| Compound | Case | Theory | Remark | 0 K thermochemical limit for the reaction [eV] |
|---|---|---|---|---|
| dissociative electron attachment to gas-phase HfCl4(AsH3) yielding Cl⁻ and HfCl3(AsH3) | - | CCSD(T)//ωB97X-D3(BJ) | not checked against measurements | 1.59 |
| the gas-phase dissociative electron attachment e⁻ + CrO2H(NMe2) → CrO2(NMe2)⁻ + H | - | B2GP-PLYP-D3(BJ)//ωB97X-D3(BJ) | not checked against measurements; the double hybrid and the other functionals disagree | 1.84 |
| gas-phase ion-pair formation e⁻ + YH(NMe2)2 → Y(NMe2)2⁺ + H⁻ + e⁻ | - | CCSD(T)//ωB97X-D3(BJ) | not checked against measurements | 7.55 |
| the gas-phase dissociative ionization e⁻ + ZrCl3(dmae) → ZrCl2(dmae) + Cl⁺ + 2 e⁻ | dmae: 2-dimethylaminoethoxo | B2GP-PLYP-D3(BJ)//ωB97X-D3(BJ) | not checked against measurements | 17.91 |